Calculated properties

- Sr3Hg2Sb4 (strontium mercury antimonide) in No. 12: r²SCAN+rVV10 E_f -0.82 eV atom⁻¹